{"compound": "Ca5CrSe6", "space_group": "C2/m, no. 12", "method": "HSE06 hybrid DFT", "mean distance from the Cr site to its 6 nearest neighbours [Å]": 2.817}
{"compound": "BaCuCrF6", "space_group": "C2, no. 5", "method": "r2SCAN meta-GGA", "mean distance from the Cr site to its 6 nearest neighbours [Å]": 1.923}